Relaxed structures from a DFT study of interstitial O near the interface of amorphous ZrO2 on amorphous SiO2

They can include metastable forms and reference structures, such as a clean host or a free molecule. Learned potentials proposed many of the starting structures, and made any amorphous part.

A periodic cell (O151Si35Zr40), relaxed in r2SCAN:
226
Lattice="11 0 0 0 11 0 0 0 24.5741" pbc="T T T"
O 7.026 3.707 0.071
Zr 8.041 7.371 0.107
Si 7.994 2.395 0.187
Zr 3.275 10.787 0.237
O 1.202 3.297 0.549
O 0.743 8.712 0.496
O 7.04 1.275 0.934
Zr 4.321 7.601 0.91
O 9.305 2.829 1.074
Zr 10.609 4.672 1.177
O 6.24 8.009 1.224
O 1.587 0.304 1.282
Zr 10.777 10.364 1.302
O 9.035 8.744 1.393
O 8.708 5.882 1.5
Zr 7.261 10.108 1.492
O 3.971 0.894 1.882
O 3.356 9.26 1.945
O 9.042 0.166 2.025
Zr 2.24 2.167 2.094
O 0.625 5.951 2.323
O 4.181 3.375 2.512
O 3.449 6.705 2.512
Zr 5.678 1.971 2.733
O 0.221 1.611 2.98
O 7.393 3.044 3.005
O 0.207 9.159 2.989
O 5.84 10.804 2.956
Zr 9.269 1.94 3.144
Zr 7.862 5.034 3.211
O 9.821 4.18 3.25
Zr 1.682 7.708 3.267
O 7.529 9.118 3.31
O 1.663 3.617 3.444
Zr 9.348 8.287 3.433
Zr 3.73 10.487 3.546
Zr 3.936 5.05 3.717
O 5.936 5.482 3.687
O 2.584 1.074 3.973
O 8.188 0.623 4.403
Zr 0.364 5.075 4.396
O 8.356 6.657 4.381
O 10.935 7.18 4.499
O 2.714 8.833 4.582
O 5.374 1.714 4.678
O 2.197 6.041 4.669
Zr 6.724 10.091 4.903
Zr 1.143 2.063 5.035
O 9.99 2.389 5.248
O 9.222 9.118 5.35
O 4.722 10.192 5.267
O 3.853 3.861 5.395
O 7.608 4.414 5.519
O 6.18 8.159 5.524
O 0.282 0.203 5.577
O 4.473 6.283 5.671
Zr 6.531 6.192 5.813
O 1.242 3.928 5.892
Zr 9.223 0.401 6.132
O 10.161 5.358 6.115
Zr 4.164 8.386 6.229
Zr 9.827 7.371 6.331
Zr 4.459 2.17 6.418
O 2.397 1.592 6.713
Zr 9.052 3.665 6.66
Zr 2.778 5.173 6.685
O 7.335 10.653 6.78
Zr 0.971 10.19 7.118
O 8.056 6.803 7.178
O 0.502 8.146 7.2
O 8.394 1.856 7.263
O 2.862 9.686 7.407
O 4.895 0.54 7.637
O 3.235 7.015 7.617
O 5.927 2.858 7.69
O 9.983 10.415 7.788
O 3.423 3.674 8.03
O 5.13 8.761 7.983
O 1.251 5.554 8.077
O 0.073 3.012 8.173
O 5.855 5.734 8.163
Zr 6.796 0.955 8.347
O 8.833 4.238 8.612
Zr 1.877 2.247 8.682
O 1.123 0.342 8.782
Zr 1.661 7.458 8.869
Zr 7.821 6.053 9.11
Zr 3.998 10.376 9.091
O 9.849 6.525 9.325
Zr 5.144 3.977 9.366
Zr 10.873 4.648 9.353
Zr 4.875 7.364 9.401
O 3.446 1.357 9.677
O 6.049 10.442 9.739
O 8.486 1.08 9.757
O 3.18 8.528 9.774
O 0.449 8.93 9.82
Zr 10.28 10.793 9.803
O 6.856 7.567 9.942
O 3.802 5.775 10.061
O 8.875 9.109 10.149
O 6.035 2.202 10.189
O 6.9 4.617 10.314
O 1.436 3.602 10.46
O 1.103 6.269 10.569
Zr 8.043 2.886 10.679
O 10.995 1.095 11.071
O 9.859 3.819 11.056
Zr 10.467 7.614 11.064
Zr 7.015 9.345 11.145
O 4.05 3.669 11.198
O 5.093 8.364 11.45
O 9.433 9.548 11.469
O 3.857 10.617 11.47
Zr 4.236 1.696 11.617
Zr 2.641 5.105 11.613
O 8.831 6.701 11.914
Zr 0.256 2.708 12.101
O 7.209 10.904 12.304
Si 4.152 9.319 12.381
O 2.394 1.956 12.549
O 7.996 2.377 12.57
O 0.435 7.478 12.77
O 5.504 1.696 13.127
O 2.875 8.684 13.148
Si 7.046 1.218 13.217
O 3.494 5.927 13.225
O 7.211 8.212 13.152
O 1.007 4.38 13.281
Si 8.331 7.025 13.397
O 5.151 9.732 13.631
O 0.299 1.848 13.929
Si 1.849 1.438 14.015
O 7.673 5.788 14.198
O 2.042 10.871 14.162
Si 0.045 7.499 14.321
Si 6.141 8.671 14.337
O 9.434 7.713 14.369
Si 2.259 9.337 14.512
O 9.65 4.187 14.578
Si 4.327 6.041 14.598
O 5.371 7.3 14.638
O 7.502 0.898 14.734
Si 0.249 4.573 14.738
O 5.054 4.601 14.809
O 0.862 8.708 14.998
O 2.755 2.178 15.111
O 0.418 6.141 15.091
Si 8.344 4.816 15.321
O 7.052 9.377 15.471
O 3.301 9.207 15.738
O 7.216 3.801 15.919
Si 7.677 10.838 15.919
O 3.516 6.287 16.001
O 0.69 3.82 16.099
Si 5.601 3.872 16.155
O 4.967 2.402 16.422
O 9.22 10.859 16.435
Si 3.419 1.961 16.564
O 8.88 5.692 16.572
O 3.174 0.458 17.057
O 0.344 1.349 17.071
O 6.828 0.266 17.221
Si 3.372 9.88 17.2
Si 0.934 2.859 17.367
O 5.06 4.736 17.437
Si 4.293 6.178 17.431
Si 10.026 0.583 17.649
O 2.539 2.845 17.602
O 5.525 7.213 17.627
O 4.815 9.697 17.831
Si 8.944 5.725 18.178
O 2.373 9.103 18.202
Si 6.179 10.323 18.342
O 9.17 1.722 18.449
O 3.234 6.552 18.598
O 0.222 3.345 18.744
O 10.291 6.463 18.666
O 7.081 9.027 18.711
O 8.774 4.248 18.785
O 7.749 6.537 18.821
O 10.363 10.484 18.79
Si 6.516 7.514 18.868
Si 9.706 3.035 19.246
Si 2.623 7.91 19.278
O 5.945 0.197 19.664
O 1.236 7.551 19.945
Si 10.695 7.171 20.059
O 5.845 7.223 20.31
Si 9.864 10.14 20.296
O 9.875 8.53 20.415
O 3.59 8.452 20.477
O 8.382 10.692 20.633
Si 6.978 0.455 20.865
O 9.619 2.872 20.866
O 7.174 2.042 20.982
O 10.482 6.121 21.285
Si 4.668 7.599 21.342
O 10.868 10.88 21.342
Si 8.303 2.836 21.817
O 3.898 6.292 21.907
O 7.736 4.304 22.172
O 6.264 10.942 22.214
O 5.357 8.479 22.536
Si 0.39 0.339 22.795
O 0.96 1.876 22.781
Si 10.658 6.589 22.831
O 1.03 7.513 22.776
O 5.155 4.227 22.886
O 2.55 4.122 22.952
Si 3.83 5.15 23.071
O 1.684 10.292 23.123
O 8.512 2.059 23.242
Si 6.1 9.736 23.244
Si 6.651 4.625 23.343
O 9.412 7.479 23.29
Si 1.94 2.812 23.699
Si 1.568 8.691 23.709
O 6.754 6.161 23.751
O 10.76 5.378 23.911
O 10.391 0.052 24.005
O 7.495 9.373 23.983
O 3.151 8.645 24.065
O 3.083 1.811 24.279
O 3.871 5.923 24.486
O 5.251 10.262 24.542

A periodic cell (O151Si35Zr40), relaxed in r2SCAN:
226
Lattice="11 0 0 0 11 0 0 0 24.5741" pbc="T T T"
O 7.001 3.654 0.077
Zr 8.035 7.326 0.105
Si 7.984 2.35 0.193
Zr 3.278 10.762 0.252
O 0.73 8.707 0.533
O 1.187 3.273 0.553
O 7.042 1.221 0.934
Zr 4.306 7.569 0.901
O 9.287 2.779 1.089
Zr 10.581 4.624 1.187
O 6.225 7.981 1.197
O 1.595 0.275 1.302
O 8.674 5.784 1.438
O 9.026 8.687 1.411
Zr 10.776 10.363 1.361
Zr 7.25 10.069 1.464
O 3.981 0.864 1.895
O 3.382 9.244 1.953
O 9.005 0.097 2.103
Zr 2.236 2.144 2.092
O 0.529 5.965 2.356
O 4.152 3.342 2.522
O 3.42 6.667 2.496
Zr 5.652 1.946 2.768
O 0.175 1.559 2.962
O 7.374 2.981 3.034
O 0.196 9.127 3.019
O 5.863 10.777 2.976
Zr 9.227 1.884 3.202
Zr 7.835 5.001 3.174
O 9.784 4.125 3.255
Zr 1.676 7.678 3.281
O 7.483 9.012 3.272
O 1.602 3.589 3.411
Zr 9.344 8.262 3.471
Zr 3.738 10.462 3.566
Zr 3.909 5.025 3.725
O 5.912 5.416 3.696
O 2.55 1.03 3.968
O 8.389 6.591 4.284
Zr 0.292 5.071 4.401
O 8.177 0.562 4.513
O 2.154 6.016 4.644
O 10.946 7.213 4.595
O 2.755 8.791 4.572
O 5.295 1.695 4.708
Zr 6.762 9.979 4.832
Zr 1.076 2.052 4.987
O 9.956 2.355 5.28
O 4.763 10.13 5.272
O 3.777 3.824 5.398
O 9.083 9.101 5.411
O 0.214 0.14 5.487
O 6.192 8.075 5.529
O 7.571 4.359 5.557
O 4.418 6.237 5.642
O 1.18 3.904 5.858
Zr 6.508 6.108 5.876
O 10.08 5.324 6.088
Zr 4.192 8.308 6.216
Zr 9.233 0.275 6.252
Zr 9.901 7.367 6.412
Zr 4.395 2.167 6.452
O 2.277 1.482 6.696
Zr 9.025 3.621 6.676
Zr 2.713 5.173 6.678
O 7.124 10.521 6.873
O 8.082 6.8 7.122
Zr 1.254 10.541 7.09
O 8.27 1.809 7.226
O 0.348 8.525 7.239
O 2.818 9.396 7.387
O 4.816 0.56 7.699
O 3.312 6.927 7.699
O 5.819 2.873 7.756
O 1.059 5.857 7.832
O 8.178 10.236 7.822
O 10.529 0.161 7.988
O 3.277 3.712 8.024
O 5.891 5.812 8.044
O 5.114 8.807 8.011
O 0.237 3.152 8.237
Zr 6.779 1.007 8.517
O 8.875 4.256 8.643
Zr 1.641 7.7 8.7
O 2.034 0.213 8.932
Zr 1.888 2.235 8.956
Zr 7.783 6.08 9.043
Zr 3.953 10.369 9.104
Zr 10.958 4.809 9.311
O 9.812 6.657 9.261
Zr 4.885 7.371 9.386
Zr 5.007 3.861 9.463
O 8.561 1.232 9.836
O 3.752 1.963 9.805
O 3.181 8.513 9.805
O 6.07 10.518 9.798
O 6.924 7.652 9.883
O 0.431 9.102 9.878
Zr 10.224 10.883 9.918
O 3.913 5.704 10.075
O 6.176 2.239 10.27
O 6.823 4.677 10.257
O 1.143 6.399 10.397
O 1.523 3.771 10.536
O 0.339 1.321 10.671
Zr 8.095 3.065 10.665
O 9.104 9.352 10.828
O 9.947 3.957 11.037
Zr 10.451 7.678 10.999
Zr 7.079 9.385 11.123
O 5.095 8.399 11.394
O 3.874 10.72 11.407
O 4.144 3.813 11.562
Zr 2.707 5.246 11.636
Zr 4.291 1.81 11.791
O 8.858 6.673 11.884
Zr 0.28 2.812 12.066
Si 4.164 9.385 12.293
O 7.43 10.899 12.346
O 8.199 2.412 12.537
O 2.38 1.945 12.571
O 0.448 7.43 12.703
O 5.708 1.721 13.149
O 7.211 8.201 13.097
O 2.876 8.777 13.059
Si 7.258 1.25 13.201
O 0.988 4.347 13.329
O 3.43 6.082 13.3
Si 8.333 7.016 13.349
O 5.185 9.781 13.536
O 0.206 1.8 13.806
Si 1.762 1.426 13.998
O 7.665 5.803 14.18
O 1.941 10.868 14.163
Si 0.052 7.47 14.256
O 9.446 7.72 14.302
Si 6.161 8.722 14.274
Si 2.253 9.342 14.455
O 9.619 4.188 14.617
Si 4.317 6.133 14.637
O 7.69 0.963 14.739
O 5.378 7.379 14.657
Si 0.214 4.565 14.775
O 5.02 4.673 14.803
O 0.884 8.662 14.936
O 2.64 2.16 15.122
O 0.395 6.136 15.082
Si 8.309 4.841 15.328
O 7.089 9.438 15.386
O 3.309 9.233 15.668
O 7.174 3.823 15.901
Si 7.754 10.858 15.892
O 0.651 3.811 16.133
Si 5.559 3.889 16.121
O 3.531 6.355 16.055
O 4.919 2.41 16.328
Si 3.385 1.952 16.541
O 9.277 10.796 16.464
O 8.822 5.729 16.584
O 3.191 0.447 17.05
O 0.362 1.329 17.086
Si 3.408 9.866 17.147
O 6.881 0.273 17.186
Si 0.93 2.844 17.393
O 5.023 4.702 17.437
Si 4.303 6.165 17.475
O 2.538 2.838 17.605
Si 10.057 0.548 17.675
O 5.558 7.165 17.679
O 4.878 9.676 17.709
Si 8.945 5.715 18.189
O 2.441 9.074 18.169
Si 6.217 10.307 18.282
O 9.181 1.687 18.453
O 8.782 4.217 18.747
O 10.311 6.431 18.667
O 3.251 6.526 18.65
O 7.112 9.012 18.677
O 0.227 3.313 18.777
O 10.406 10.469 18.831
O 7.783 6.52 18.902
Si 6.552 7.506 18.903
Si 9.699 3.008 19.248
Si 2.64 7.907 19.283
O 5.945 0.166 19.61
O 1.231 7.59 19.927
Si 10.705 7.154 20.058
O 5.873 7.258 20.347
Si 9.858 10.108 20.317
O 9.858 8.496 20.419
O 3.596 8.447 20.492
O 8.368 10.661 20.613
Si 6.957 0.411 20.835
O 9.587 2.849 20.865
O 7.147 1.996 20.985
O 10.519 6.098 21.285
Si 4.663 7.579 21.359
O 10.827 10.841 21.397
Si 8.275 2.795 21.819
O 3.895 6.255 21.886
O 7.707 4.261 22.176
O 6.231 10.868 22.165
O 5.326 8.426 22.59
Si 0.362 0.317 22.838
O 0.938 1.851 22.797
Si 10.661 6.554 22.839
O 1.018 7.5 22.805
O 2.531 4.092 22.943
O 5.133 4.189 22.893
Si 3.812 5.119 23.059
O 8.497 2.02 23.242
Si 6.091 9.7 23.241
O 1.661 10.276 23.153
O 9.396 7.43 23.278
Si 6.629 4.582 23.355
Si 1.925 2.788 23.705
Si 1.544 8.68 23.742
O 6.736 6.117 23.76
O 10.763 5.345 23.921
O 7.495 9.347 23.97
O 10.376 0.045 24.063
O 3.132 8.632 24.084
O 3.068 1.792 24.298
O 3.842 5.901 24.468
O 5.258 10.255 24.537

A periodic cell (O151Si35Zr40), relaxed in r2SCAN:
226
Lattice="11 0 0 0 11 0 0 0 24.5741" pbc="T T T"
O 7.076 3.723 0.075
Zr 8.07 7.367 0.113
Si 8.034 2.403 0.187
Zr 3.314 10.777 0.246
O 0.787 8.738 0.515
O 1.24 3.309 0.556
O 7.074 1.275 0.907
Zr 4.343 7.588 0.915
O 9.335 2.828 1.093
Zr 10.645 4.664 1.193
O 6.259 8.004 1.182
O 1.634 0.302 1.288
Zr 10.811 10.387 1.338
O 9.083 8.772 1.354
Zr 7.29 10.109 1.435
O 8.736 5.937 1.567
O 4.017 0.883 1.889
O 3.401 9.261 1.951
O 9.042 0.159 2.051
Zr 2.279 2.158 2.091
O 0.655 5.937 2.327
O 4.197 3.374 2.515
O 3.475 6.697 2.522
Zr 5.697 1.966 2.739
O 5.899 10.78 2.933
O 0.224 1.573 2.956
O 7.412 3.036 3.014
O 0.225 9.14 2.995
Zr 9.284 1.937 3.144
O 7.524 8.998 3.219
O 9.843 4.165 3.257
Zr 7.884 5.027 3.258
Zr 1.717 7.696 3.291
Zr 9.382 8.226 3.376
O 1.666 3.585 3.454
Zr 3.768 10.481 3.558
Zr 3.954 5.038 3.739
O 5.955 5.473 3.724
O 2.594 1.052 3.954
O 8.169 0.593 4.426
Zr 0.375 5.058 4.415
O 8.391 6.637 4.42
O 10.952 7.16 4.487
O 2.743 8.829 4.594
O 5.338 1.701 4.656
O 2.21 6.026 4.67
Zr 6.793 9.972 4.786
Zr 1.182 2.053 5.031
O 10.012 2.367 5.249
O 4.804 10.14 5.235
O 9.196 9.106 5.278
O 3.876 3.868 5.414
O 7.638 4.391 5.539
O 0.332 0.181 5.569
O 6.233 8.124 5.587
O 4.474 6.292 5.696
O 1.26 3.918 5.903
Zr 6.527 6.146 5.861
Zr 9.304 0.424 6.089
O 10.172 5.34 6.128
Zr 9.807 7.352 6.297
Zr 4.195 8.387 6.271
Zr 4.497 2.166 6.445
O 2.426 1.604 6.691
Zr 9.064 3.629 6.723
Zr 2.777 5.173 6.708
O 7.365 10.624 6.71
Zr 0.979 10.14 7.124
O 8.07 6.769 7.185
O 0.482 8.104 7.193
O 8.407 1.808 7.266
O 2.886 9.712 7.378
O 3.172 7.03 7.604
O 4.918 0.533 7.679
O 5.917 2.92 7.682
O 9.992 10.409 7.736
O 3.411 3.671 8.038
O 7.414 10.059 8.038
O 1.241 5.513 8.128
O 5.089 8.759 8.065
O 0.021 3.018 8.15
O 5.838 5.776 8.176
Zr 6.771 0.963 8.498
Zr 1.841 2.232 8.642
O 1.109 0.338 8.75
O 8.794 4.237 8.658
Zr 1.619 7.415 8.91
Zr 7.793 6.083 9.116
Zr 3.93 10.367 9.118
Zr 5.112 3.997 9.366
Zr 10.842 4.635 9.389
O 9.81 6.518 9.385
Zr 4.861 7.371 9.482
O 3.414 1.347 9.659
O 8.481 1.171 9.831
O 3.125 8.503 9.785
O 0.384 8.919 9.765
Zr 10.135 10.744 9.766
O 6.902 7.633 9.975
O 5.884 10.559 10.007
O 3.773 5.753 10.052
O 6.028 2.237 10.17
O 6.852 4.68 10.349
O 1.415 3.526 10.423
O 1.059 6.252 10.643
Zr 8.007 2.967 10.734
O 9.028 9.284 10.766
O 10.963 0.913 11.095
O 9.876 3.749 11.07
Zr 10.39 7.675 11.083
O 4.029 3.621 11.198
Zr 7.009 9.382 11.21
O 5.036 8.307 11.464
O 3.679 10.557 11.495
Zr 4.217 1.624 11.575
Zr 2.603 5.037 11.616
Zr 0.263 2.572 12.051
O 8.926 6.625 12.078
Si 4.1 9.279 12.38
O 7.494 10.86 12.417
O 2.388 1.893 12.538
O 7.949 2.431 12.613
O 0.347 7.885 12.774
O 5.529 1.535 13.031
Si 7.098 1.187 13.23
O 1.007 4.319 13.166
O 3.476 5.892 13.192
O 7.227 8.188 13.175
O 2.918 8.62 13.267
Si 8.363 7.039 13.512
O 5.203 9.747 13.529
O 0.301 1.817 13.917
Si 1.85 1.399 14.015
O 2.015 10.832 14.194
Si 0.04 7.607 14.325
Si 6.128 8.684 14.321
O 7.682 5.85 14.362
O 9.626 4.156 14.456
O 9.431 7.786 14.488
Si 0.223 4.564 14.601
Si 4.303 6.048 14.563
O 5.325 7.328 14.613
Si 2.299 9.322 14.6
O 7.458 0.963 14.791
O 5.06 4.625 14.798
O 0.416 6.143 14.852
O 2.761 2.162 15.09
O 0.941 8.655 15.154
Si 8.387 4.755 15.338
O 7 9.415 15.472
O 3.388 9.289 15.795
O 3.45 6.291 15.942
Si 7.63 10.87 15.944
O 7.208 3.805 15.95
O 0.681 3.861 15.982
Si 5.59 3.918 16.163
O 4.922 2.466 16.462
O 9.17 10.887 16.476
Si 3.374 2.01 16.574
O 9.118 5.453 16.599
O 0.279 1.429 17.046
O 3.092 0.523 17.109
O 6.773 0.301 17.238
Si 0.87 2.947 17.293
Si 3.343 9.951 17.266
O 5.062 4.835 17.414
Si 4.2 6.223 17.387
O 2.471 2.931 17.56
O 5.323 7.37 17.614
Si 9.982 0.654 17.659
O 4.735 9.838 18.001
Si 8.923 5.725 18.17
O 2.327 9.108 18.197
O 9.123 1.809 18.442
O 7.621 6.58 18.414
Si 6.153 10.399 18.404
O 3.106 6.517 18.545
O 0.133 3.485 18.64
O 10.195 6.544 18.714
O 7.023 9.07 18.73
Si 6.439 7.557 18.771
O 10.357 10.581 18.816
O 8.687 4.345 18.97
Si 9.671 3.111 19.252
Si 2.585 7.898 19.255
O 5.982 0.3 19.71
O 1.208 7.588 19.968
Si 10.665 7.222 20.093
O 5.89 7.161 20.247
Si 9.879 10.201 20.321
O 3.62 8.396 20.415
O 9.865 8.592 20.442
O 8.403 10.756 20.669
Si 7.011 0.529 20.911
O 9.687 2.879 20.869
O 7.217 2.112 21.028
O 10.476 6.156 21.307
Si 4.716 7.573 21.284
O 10.899 10.908 21.369
Si 8.383 2.876 21.838
O 3.958 6.281 21.895
O 7.827 4.346 22.2
O 6.294 10.998 22.25
O 5.398 8.508 22.443
Si 0.429 0.351 22.821
O 1.008 1.884 22.798
O 1.064 7.504 22.804
O 5.215 4.221 22.875
Si 10.68 6.6 22.854
O 2.605 4.118 22.952
Si 3.888 5.143 23.062
O 1.721 10.294 23.133
Si 6.125 9.737 23.212
O 8.589 2.085 23.253
Si 6.704 4.636 23.343
O 9.449 7.507 23.309
Si 1.988 2.819 23.711
O 6.784 6.174 23.742
Si 1.601 8.694 23.724
O 10.761 5.38 23.927
O 7.519 9.363 23.95
O 10.435 0.072 24.037
O 3.189 8.637 24.065
O 3.123 1.818 24.309
O 3.918 5.913 24.478
O 5.284 10.245 24.526

A periodic cell (O151Si35Zr40, charge +1, net moment 1 μB), relaxed in r2SCAN:
226
Lattice="11 0 0 0 11 0 0 0 24.5741" pbc="T T T"
O 7.126 3.781 0.098
Zr 8.057 7.421 0.093
Si 8.051 2.435 0.187
Zr 3.321 10.762 0.249
O 1.269 3.31 0.555
O 0.816 8.761 0.565
O 7.069 1.314 0.889
Zr 4.336 7.582 0.913
O 9.349 2.85 1.106
O 6.237 8.053 1.136
Zr 10.733 4.613 1.205
O 1.653 0.304 1.31
O 9.097 8.856 1.281
Zr 7.287 10.15 1.381
Zr 10.806 10.421 1.384
O 8.729 6.212 1.782
O 4.035 0.883 1.906
O 3.435 9.277 1.953
O 9.009 0.2 2.061
Zr 2.297 2.139 2.098
O 0.679 5.932 2.33
O 4.187 3.381 2.524
O 3.461 6.707 2.536
Zr 5.696 1.973 2.736
O 5.937 10.774 2.922
O 0.2 1.522 2.962
O 7.408 3.039 3.029
O 0.155 9.101 3.004
O 7.532 8.929 3.138
Zr 9.265 1.938 3.152
Zr 9.343 8.067 3.218
O 9.838 4.174 3.251
Zr 7.874 5.033 3.307
Zr 1.692 7.697 3.3
O 1.621 3.557 3.447
Zr 3.798 10.484 3.563
Zr 3.951 5.054 3.734
O 5.944 5.471 3.737
O 2.584 1.037 3.964
Zr 0.371 5.036 4.43
O 8.126 0.573 4.457
O 8.348 6.624 4.505
O 10.909 7.129 4.465
O 5.289 1.693 4.644
O 2.75 8.83 4.587
O 2.191 6.025 4.683
Zr 6.853 9.88 4.712
Zr 1.173 2.023 5.036
O 4.862 10.107 5.214
O 10.002 2.32 5.254
O 9.09 9.101 5.269
O 3.881 3.878 5.417
O 0.331 0.146 5.635
O 7.623 4.356 5.554
O 6.232 8.086 5.595
O 4.456 6.296 5.695
O 1.265 3.892 5.903
Zr 6.514 6.118 5.901
Zr 9.309 0.362 6.062
O 10.149 5.303 6.13
Zr 9.752 7.349 6.245
Zr 4.191 8.387 6.245
Zr 4.48 2.173 6.432
O 2.438 1.611 6.697
Zr 9.058 3.595 6.731
Zr 2.777 5.176 6.702
O 7.24 10.533 6.797
O 8.347 1.738 7.214
O 8.063 6.738 7.211
O 0.447 8.069 7.176
Zr 0.937 10.091 7.204
O 2.864 9.719 7.383
O 3.188 7.032 7.615
O 4.934 0.534 7.659
O 5.93 2.897 7.707
O 9.894 10.381 7.773
O 7.491 9.789 7.888
O 3.422 3.675 8.04
O 5.117 8.78 8.04
O 0.003 3.01 8.138
O 1.248 5.499 8.126
O 5.832 5.759 8.182
Zr 6.738 1.042 8.506
Zr 1.838 2.242 8.636
O 8.772 4.2 8.662
O 1.036 0.37 8.764
Zr 1.622 7.399 8.903
Zr 7.802 6.069 9.139
Zr 3.952 10.363 9.116
Zr 5.096 4.015 9.384
Zr 10.839 4.622 9.383
O 9.81 6.491 9.401
Zr 4.862 7.371 9.466
O 3.401 1.334 9.651
O 0.39 8.925 9.724
O 8.459 1.159 9.796
O 3.136 8.51 9.769
Zr 10.134 10.767 9.808
O 6.905 7.645 9.94
O 5.931 10.544 9.921
O 3.783 5.758 10.057
O 6.025 2.236 10.166
O 1.403 3.521 10.418
O 6.847 4.676 10.372
O 1.072 6.258 10.637
Zr 8.009 2.975 10.743
O 9.031 9.279 10.762
O 9.869 3.758 11.072
Zr 10.401 7.674 11.078
O 10.923 0.916 11.158
O 4.019 3.625 11.195
Zr 7.014 9.377 11.211
O 5.049 8.309 11.444
O 3.727 10.557 11.474
Zr 4.188 1.632 11.593
Zr 2.597 5.049 11.633
Zr 0.252 2.593 12.082
O 8.933 6.632 12.061
Si 4.121 9.278 12.376
O 7.473 10.887 12.368
O 2.371 1.896 12.541
O 7.942 2.442 12.614
O 0.359 7.883 12.762
O 5.518 1.547 13.027
Si 7.088 1.194 13.224
O 1.019 4.332 13.168
O 3.484 5.9 13.187
O 7.24 8.193 13.163
O 2.929 8.634 13.254
Si 8.375 7.041 13.503
O 5.226 9.745 13.517
O 0.301 1.832 13.939
Si 1.849 1.408 14.033
O 2.03 10.842 14.184
Si 0.053 7.617 14.32
Si 6.144 8.68 14.32
O 7.695 5.853 14.351
O 9.641 4.17 14.45
O 9.444 7.791 14.472
Si 0.236 4.579 14.614
Si 4.313 6.048 14.564
O 5.336 7.327 14.6
Si 2.314 9.332 14.596
O 7.471 0.943 14.77
O 5.066 4.623 14.791
O 0.436 6.157 14.851
O 2.772 2.177 15.088
O 0.949 8.672 15.139
Si 8.397 4.762 15.337
O 7.022 9.405 15.466
O 3.402 9.291 15.788
O 7.217 3.809 15.941
O 3.456 6.295 15.936
Si 7.644 10.864 15.94
O 0.695 3.87 15.987
Si 5.598 3.921 16.16
O 4.93 2.469 16.459
O 9.178 10.892 16.484
Si 3.382 2.014 16.576
O 9.128 5.462 16.597
O 0.283 1.437 17.05
O 3.087 0.522 17.089
O 6.765 0.302 17.212
Si 0.878 2.953 17.3
Si 3.343 9.953 17.264
O 5.07 4.843 17.406
Si 4.2 6.226 17.386
O 2.479 2.933 17.563
O 5.314 7.38 17.616
Si 9.99 0.658 17.669
O 4.729 9.852 18.011
Si 8.923 5.732 18.17
O 2.325 9.101 18.185
O 9.129 1.813 18.449
O 7.62 6.592 18.395
Si 6.153 10.414 18.392
O 3.098 6.51 18.539
O 0.136 3.498 18.639
O 10.192 6.544 18.731
O 7.021 9.084 18.723
Si 6.441 7.568 18.765
O 10.369 10.588 18.83
O 8.684 4.349 18.964
Si 2.581 7.894 19.248
Si 9.675 3.122 19.251
O 5.998 0.341 19.681
O 1.209 7.592 19.978
Si 10.666 7.224 20.106
O 5.902 7.17 20.246
Si 9.88 10.204 20.33
O 3.62 8.388 20.406
O 9.865 8.594 20.455
O 8.405 10.767 20.666
Si 7.018 0.553 20.89
O 9.702 2.899 20.87
O 7.231 2.134 21.029
O 10.488 6.156 21.326
Si 4.72 7.574 21.274
O 10.888 10.903 21.398
Si 8.397 2.897 21.834
O 3.978 6.277 21.899
O 6.279 0.017 22.215
O 7.842 4.368 22.201
O 5.384 8.521 22.436
Si 0.429 0.348 22.842
O 1.024 1.876 22.809
O 2.625 4.109 22.95
O 5.237 4.221 22.896
Si 10.677 6.597 22.873
O 1.07 7.483 22.859
Si 3.905 5.14 23.063
Si 6.111 9.762 23.178
O 1.718 10.287 23.155
O 8.604 2.113 23.257
Si 6.725 4.656 23.345
O 9.453 7.52 23.311
Si 2.018 2.807 23.703
O 6.795 6.193 23.75
Si 1.599 8.692 23.757
O 7.513 9.387 23.91
O 10.716 5.382 23.969
O 10.449 0.092 24.077
O 3.196 8.637 24.075
O 3.139 1.815 24.33
O 3.918 5.903 24.485
O 5.294 10.298 24.5
